Computed values

compound  system  theory  remark  segregation energy from the fifth atomic layer to the third atomic layer (negative if favourable) [eV]
H-covered 4H-SiC(000-1)  neutral S atom on C's site, 0.98 nm² cell  r2SCAN+rVV10  this method missed its lab check; includes a rearrangement of the surface  -0.25